DFT results

r2SCAN run on a-InGaZnO4 (low density, 5.24 g/cc), O atom (bonded to 1 Ga and 2 Zn; to 1 In, 1 Ga and 2 Zn without the defect; 3.16 Å from the defect) at an O vacancy (charge 0; the missing O was bonded to 1 In and 3 Zn; nearest metals Zn at 1.8 Å, In at 1.9 Å, Zn at 2.3 Å and Zn at 2.7 Å) (remark: not checked against measurements; a learned potential made the glass; with the core hole its sign may differ) finished: initial-state contribution to the O 1s binding energy shift from the average over O atoms in the defect-free film = -0.03 eV, initial-state O 1s core-level binding energy shift relative to the same atom in the defect-free structure = -0.17 eV
HSE06 ΔSCF on r2SCAN+rVV10 geometries run on amorphous SiO2 with 4.1 Si-CH3 per nm², N atom (in a molecule with no bond to the surface; bonded to 2 C and Sn; one of 4 alike) of intact adsorbed Sn(NMe2)4, coverage 0.69 per nm² (remark: not checked against measurements; one small patch, and a learned potential made the glass) finished: N 1s CLS w.r.t. N coordinated to 2 C and 1 Sn in a free Sn(NMe2)4 molecule = -0.61 eV